{"formula": "scandium(III) telluride", "sg": "R-3c", "xc": "evGW0@PBEsol", "calculated band gap [eV]": 1.42}
{"formula": "RbPtO6I", "sg": "P312", "case": "(11-20)-plane biaxial strain: +1.6%, cell clamped out of plane", "xc": "MGGAC", "calculated band gap [eV]": 2.89}